Calculated properties

KC3O4N3 (space group C2/m) by r²SCAN+SOC (remark: The undoped crystal's own electrons and holes change the coefficient by 10 μV/K or more up to 10¹⁸ per cm³ at 900 K, and the second set's often at heavier doping and lower temperature too. Those values hang on the gap, and on giving electrons and holes the same relaxation time. r2SCAN usually makes a gap too narrow. HSE06 gives these bands a gap of 1.61 eV) => thermopower of the undoped material at 600 K assuming DOS-proportional scattering 482 uV/K, thermopower of the undoped material at 900 K assuming DOS-proportional scattering 338 uV/K
ordered Mg0.2Zn0.8Te (space group P3m1) by r²SCAN+rVV10 and r²SCAN (remark: signs depend on the cell's orientation) => e15 component of the piezoelectric stress tensor -0.05 C m⁻², e22 component of the piezoelectric stress tensor 0.05 C m⁻², e31 component of the piezoelectric stress tensor -0.04 C m⁻², e33 component of the piezoelectric stress tensor -0.04 C m⁻²
magnesium bismuthate (space group P42/mnm), at a temperature of 300 K by r2SCAN => frequency below which phonons contribute 50% of κL 59 cm⁻¹, frequency below which phonons contribute 90% of κL 147 cm⁻¹
SrCl2·2H2O (space group C2/c) by r²SCAN+rVV10 => rms atomic displacement of strontium per Cartesian direction at 0 K 0.049 angstrom, rms atomic displacement of oxygen per Cartesian direction at 0 K 0.073 angstrom, rms atomic displacement of hydrogen per Cartesian direction at 0 K 0.148 angstrom, rms atomic displacement of chlorine per Cartesian direction at 0 K 0.062 angstrom